compound; case; functional; remark; ΔE_B(Cu 2p3/2) relative to the substrate line [eV]
clean (111)-oriented Cu2O surface; "surface Cu atom (bonded to H and O, and to Si of the adsorbate; 0.6 Å below the adsorbate-free surface's top heavy atom) beside reacted SiH4 (split into SiH3 (on Cu and O) and H (on Cu)), surface coverage 0.81 nm⁻²"; HSE06 ΔSCF on r²SCAN+rVV10 geometries; "its lab check passed, but had no case like this; another termination may be more stable; the surface is metastable, as it has a lower form; includes a rearrangement of the slab; other products may be lower; less sure for a transition metal in a compound"; 0.75